DFT results

DFT (PBE) gives ordered Ge₀.₅Si₀.₅O₂(1 1 0) surface [I4₁md] (film thickness 4.4 Å) a computed E_g^dir of 3.067 eV.
MACE-MPA-0 (machine-learned potential) gives AgAu [P4/mmm] a Hill shear modulus of 26.34 GPa, a modulus of elasticity (Hill average) of 72.81 GPa, a highest zone-center phonon frequency of the computed cell of 141.0 cm^-1, a ΔE_mix vs. Fm3̄m Ag and Fm3̄m Au of -56.11 meV/atom, a Poisson's ratio ν_H in the Hill approximation of 0.382 and a polycrystalline P-wave velocity of 3.132 km/s.
r2SCAN+D3(BJ) predicts that Ga₃PAsSb(0 1 0) surface [Cm] (film thickness 6.2 Å) has an electron affinity χ of 4.71 eV.
DFT (PBE) predicts that HfGeO₄(1 0 0) surface [Cmmm] (film thickness 12.9 Å) has an ionisation energy of 7.87 eV.
DFT (PBEsol) predicts that C15 NaPt2 [Fd-3m] (remark: doubtful) has a D(E) averaged from about 0.4 eV below to about 0.4 eV above E_F of 0.422 states/eV per atom.
DFT (LDA) predicts that an atomically thin sheet of ordered Hf₀.₅Zr₀.₅SSe [Cm] (layer count 1) (remark: doubtful) has an electron affinity χ of 5.44 eV.
DFT (PBEsol) predicts that Zn2PI [P3m1] has a stiffness matrix element C13 of 7.88 GPa, a stiffness matrix element C33 of 37.03 GPa and a stiffness matrix element C44 of 5.22 GPa.
DFT (PBE) predicts that V₃Mn(0 1 0) surface [Cmmm] (film thickness 4.2 Å) (remark: doubtful) has an E_surf of 2.71 J m⁻².
PET-OMat-S (machine-learned potential) predicts that Sc2Ge4InGaTe10 [P3m1] (remark: doubtful: it includes the strain energy of another functional's geometry) has a mixing enthalpy with respect to P3m1 ScGe₂InTe₅ and P3m1 ScGe₂GaTe₅ of 1.396 meV/atom.
DFT (r2SCAN) gives the (100) surface of Sr2ZrSnO6 [P4/mbm] (8.7 Å film) a computed E_g^dir of 2.922 eV.
Experiment gives undoped GaSb (sphalerite, F-43m) a band gap of 0.72 eV (at Γ). r2SCAN+D3(BJ) predicts that the neutral antimony self-interstitial (Sbᵢ) in zinc-blende GaSb [F4̄3m] (32-atom simulation cell) has a computed width of the largest electronic gap close to E_F of 0.291 eV and a computed electronic gap between occupied and empty levels of 0.000 eV.
HSEsol gives ordered PbS₀.₆Se₀.₂Te₀.₂(112̄0) surface [R3m] (film thickness 8.6 Å) a computed E_g^dir of 1.696 eV.
DFT (LDA) gives an atomically thin sheet of SbVSe₄ [P2/m] (layer count 1) a work function φ of 5.49 eV.
DFT (PBE) gives HfNbCN(1 1 0) surface [P4/mmm] (film thickness 9.0 Å) (remark: doubtful) a D(E) averaged from about 0.2 eV below to about 0.2 eV above E_F of 0.476 states/eV per atom.
DFT (r2SCAN) predicts that Pb2ZrTiO6 [P4mm] has a computed electronic band gap of 2.75 eV.
r2SCAN+rVV10 gives an atomically thin sheet of Ge₂BiSb₃Te₈ [Pm] (2-layer slab) (remark: doubtful) an electron affinity χ of 4.20 eV.
DFT (PBE) predicts that Sr₂TiSnO₆(1 0 0) surface [P4/mbm] (film thickness 8.5 Å) has an electron affinity χ of 3.98 eV.
DFT (PBE) predicts that a neutral zirconium-on-titanium antisite (Zr_Ti) (site 1 of 2) in ordered Hf₀.₂₅Zr₀.₂₅Ti₀.₅O₂ [Pm] (24-atom simulation cell) has a computed width of the largest electronic gap close to E_F of 3.506 eV and a computed electronic gap between occupied and empty levels of 3.506 eV.
DFT (PBEsol) predicts that NaPd₃(1 0 0) surface [I4/mmm] (film thickness 7.9 Å) has an avg. NN distance r_NN of 2.705 Å, a separation of the film's two opposite outermost atomic planes of 7.030 Å and a minimum interatomic distance of 2.648 Å.
DFT (PBE) predicts that Ba2ZrTiO6 [P4/mmm] has an atomic volume of 14.1 Å³/atom.
DFT (PBE) gives Cd3ZnSeTe3 [R3m] a lattice parameter a of 4.514 Å and a cell length c of 44.30 Å.
DFT (PBE) gives rock-salt RbBr(1 1 0) surface [Fm3̄m] (film thickness 9.9 Å) an electron affinity χ of 1.76 eV.
MACE-MPA-0 (machine-learned potential) predicts that HfTiC [Cmmm] (remark: without LO-TO splitting) has a highest optical phonon frequency at Γ of 524 cm^-1.
DFT (PBEsol) predicts that ordered W₀.₅Mo₀.₅GeSi(1 1 0) surface [P4mm] (film thickness 9.3 Å) (remark: doubtful: it includes the strain energy of another functional's geometry) has an E_surf of 2.26 J m⁻².